DFT results

DFT (LDA) predicts that SnZrS2Se2 (P2/m) (+3% biaxial strain in the (100) plane, indexed on the ordered cell) has a density of states within about 0.4 eV of the Fermi energy of 0.281 states/eV per atom.
revPBE predicts that the (11-20) surface of Zn2PI (R3m) (8.1 Å film) has a calculated lowest direct band-gap energy E_dir of 2.060 eV.
SevenNet-l3i5 (machine-learned potential) gives TiSn2SiO8 (Immm) a polycrystalline transverse sound velocity of 4.225 km s⁻¹ and a θ_D from elastic constants of 631.8 K.
PET-OMat-S (machine-learned potential) gives a (100)-oriented VTaN surface (P4/nmm) (7.7 Å thick film) a specific surface energy of 2.76 J m⁻².
AM05 predicts that HfZr2Ti2N5 (I4/mmm) has a density of states within about 0.4 eV of the Fermi energy of 0.396 states/eV per atom.
DFT-r2SCAN predicts that Te_i[0] in MnCdTe2 (Cm) (32-atom supercell, referenced to the pure elements) (remark: doubtful: it includes the strain energy of another functional's geometry) has a formation energy E_f of 2.29 eV.
r²SCAN+rVV10 predicts that a sheet of 1T-TaS2 (P-3m1) (1 layer) has a density of states within about 0.2 eV of the Fermi energy of 0.470 states/eV per atom.
DFT-PBEsol predicts that a (11-20)-oriented NiCoSi4 surface (R-3m) (3.8 Å thick film) has an average nearest-neighbour interatomic distance of 2.280 angstrom, a z_max − z_min of the slab's atomic positions of 2.066 angstrom and a smallest interatomic separation of 2.266 angstrom.